Computed values

gas-phase reaction TiBr → Ti + Br by ωB97M-V//PBE0-D3(BJ) (remark: a ground state's spin is unsure) → bond-breaking enthalpy at 298 K 351.5 kJ mol⁻¹, Gibbs free energy of reaction at 298 K and 1 bar 324 kJ mol⁻¹, Gibbs free energy of reaction at 500 K and 1 bar 305 kJ mol⁻¹, Gibbs free energy of reaction at 700 K and 1 bar 286 kJ mol⁻¹
the gas-phase reaction ZrCl3(NMe2) → ZrCl3 + NMe2 by PBE0-D3(BJ) (remark: not checked against measurements) → bond-breaking enthalpy at 298 K 366.2 kJ mol⁻¹, entropy of reaction at 298 K and 1 bar 176 J/(mol K)